Computed values

the gas-phase ligand exchange Pt(acac)2 + SiH(CH3)3 → PtH(acac) + Si(CH3)3(OC(CH3)(CHC(CH3)(O))), acac: acetylacetonate by ωB97X-D3(BJ) => newly formed Si–O bond distance in product 2 1.68 Å, Mayer bond order of the new Si-O bond in the second product 1.01, q_Hirshfeld(Si) in product 2 0.45 e
third transition state in the aqueous cleavage of the Si-O bond of Si(CF3)(OH)2-OSiH3 (a cluster model of a low-k film or a silane's monolayer) by HF with H3O⁺, 3 further explicit waters, etchant at 1 mol/L, its parts already together, associative path; at this point: Si-O breaks by B3LYP-D4/C-PCM => d(Si–O) for the bond to the leaving group 2.288 Å, imaginary-mode frequency νi (magnitude) 129 cm^-1
second transition state in the aqueous cleavage of the Si-O bond of Si(OSi(OH)3)2F-OSi(OH)3 (a cluster model of SiO2) by OH⁻, 3 further explicit waters, etchant at 1 mol/L, associative path; at this point: H transfer by B3LYP-D4/C-PCM => d(Si–O) for the bond to the leaving group 1.741 Å, imaginary-mode frequency νi (magnitude) 465 cm^-1
the first intermediate in the aqueous cleavage of the Si-O bond of SiF3-OGa(OH)2(H2O) (a cluster model of a silicate of Ga) by H3PO4, 3 further explicit waters, etchant at 1 mol/L, associative path; at this point: adduct by B3LYP-D4/C-PCM => d(Si–O) for the bond to the leaving group 1.626 Å